DFT results

When a neutral O interstitial in Mg7Au [Fm-3m] (64-atom cell) is calculated with HISS (remark: doubtful), the density of electronic states g(E) within roughly 0.4 eV on either side of the Fermi level is 0.395 states/eV per atom.

We ran r²SCAN on Ta2WRu [Fm-3m, #225] (remark: doubtful) and found that its density of electronic states g(E) within roughly 0.4 eV on either side of the Fermi level is 0.373 states/eV per atom.

We ran r²SCAN+rVV10+SOC on a Ru_Ta center (13-fold site) in Ta2Se [P4/nmm, #129] (site fraction 1/16) and found that its density of electronic states g(E) within roughly 0.4 eV on either side of the Fermi level is 0.515 states/eV per atom.

We ran GGA-PBEsol on a B_O center in CaRh3O4 [Pm-3n, #223] (site fraction 1/16) and found that its density of electronic states g(E) within roughly 0.4 eV on either side of the Fermi level is 0.841 states/eV per atom.